DFT results

| compound | symmetry | system | theory | remark | result |
|---|---|---|---|---|---|
| Al interstitial in a-HfO2 | - | q = +3, E_F = E_g/2 above the VBM, average of the lowest-energy sites of all cells | DFT-r2SCAN | not checked against measurements; a learned potential made the glass; the glass settled further in some cells | solution energy (against bulk Al) -3.23 eV; solution energy (against a free Al atom) -6.81 eV |
| porous organosilicate glass (SiCOH) with two methyl groups to three Si (modelled as Si27C18O45H54) | - | one Kr atom, at one cell's lowest site, centred 3.13 Å from the nearest atom of the undisturbed glass, closest contact Kr to H 3.15 Å | r²SCAN on r²SCAN+rVV10 geometries | not checked against measurements; the glass is a bond-switching model | solution energy (from the free gas, negative if bound) -0.06 eV |
| an extra Ba atom in amorphous SiO2 | - | charge 0, mean over cells' lowest sites | DD-PBE0 on r²SCAN geometries | not checked against measurements; a learned potential made the glass | solution energy (against a free Ba atom) -2.19 eV |
| Ta | Im-3m, no. 229 | ruthenium at an interstitial site (Ru_{i}) | RPBE on r²SCAN geometries | not checked against measurements | solution energy (against bulk Ru) 2.99 eV |
| a-TiO2 | - | one He atom, min.-energy site, 1 cell, d(center–nearest atom) = 2.41 Å in pristine glass, min. contact d(He···O) = 2.46 Å | r²SCAN+rVV10 | not checked against measurements; a learned potential made the glass | solution energy (from the free gas, negative if bound) 0.12 eV; zero-point correction to the solution energy 0.05 eV |
| WN | Pm3̄m, #221 | Ag incorporated on the N sublattice, Δμ_i ≤ 0 and vacancy E_f ≥ 0 as the only bounds on the rich limits, no limits from other compounds | DFT-r2SCAN | not checked against measurements | solution energy (W-rich, Ag from bulk Ag) 4.49 eV; solution energy (N-rich, Ag from bulk Ag) 5.45 eV |
| Rh interstitial in a-Ti37Al27C36 | - | relaxation started from the biggest holes in the network, averaged over sites | PBEsol on r²SCAN geometries | not checked against measurements; a learned potential made the glass | solution energy (against bulk Rh) -1.45 eV |
| one additional Li atom in a low-density amorphous SiO2 network | - | q = +1, E_F = E_g/2 above the VBM, average of the lowest-energy sites of all cells | DFT-r2SCAN | not checked against measurements; the glass is a bond-switching model | solution energy (against bulk Li) -1.66 eV; solution energy (against a free Li atom) -3.24 eV |
| TiAlN2 | I41/amd | Cu on Al's site, an ordered alloy | DFT-r2SCAN | not checked against measurements | solution energy (against bulk Cu and bulk Al) 2.98 eV |
| Ta2C | P-3m1 | Mo on Ta's site | RPBE on r²SCAN geometries | not checked against measurements | solution energy (against bulk Mo and bulk Ta) 0.79 eV |
| a-Al2SiO5 | - | one Ar atom, min.-energy site, 1 cell, d(center–nearest atom) = 2.56 Å in pristine glass, min. contact d(Ar···O) = 2.73 Å | rev-vdW-DF2 on r²SCAN+rVV10 geometries | not checked against measurements; a learned potential made the glass | solution energy (from the free gas, negative if bound) 0.24 eV |
| one extra Mg atom in carbon-doped silicon oxide (SiCOH) with a 1:3 methyl-to-Si ratio | - | defect charge 0, energetically preferred site of each cell, arithmetic mean over cells | DD-PBE0 on r²SCAN geometries | not checked against measurements; the glass is a bond-switching model | solution energy (against a free Mg atom) -0.55 eV |
| CuAl2 | I4/mcm | Sn on Al's site | RPBE on r²SCAN geometries | not checked against measurements | solution energy (against bulk Sn and bulk Al) 0.56 eV |
| an extra Bi atom in organosilicate glass (SiCOH) with CH2 as a quarter of its bridges | - | charge -1, Fermi level at mid-gap, mean over cells' lowest sites | DFT-r2SCAN | not checked against measurements; the glass is a bond-switching model | solution energy (against bulk Bi) 3.65 eV; solution energy (against a free Bi atom) 1.37 eV |
| fluorosilicate glass (SiOF) with 7% F (modelled as Si36F8O68) | - | one He atom, at one cell's lowest site, centred 3.12 Å from the nearest atom of the undisturbed glass, closest contact He to O 3.14 Å | r²SCAN on r²SCAN+rVV10 geometries | not checked against measurements; the glass is a bond-switching model | solution energy (from the free gas, negative if bound) -0.01 eV |
| ScAl3 | Pm-3m, no. 221 | I at a vacancy trap on the Al sublattice, I adjacent to 4 Sc and 8 Al, including the cost of creating the Al vacancy, relative to gas-phase I2 and pure aluminum | r²SCAN+rVV10 on rescaled r²SCAN geometries | not checked against measurements | solution energy (without zero-point energy) 2.85 eV; solution energy (with zero-point energy from r2SCAN) 2.86 eV |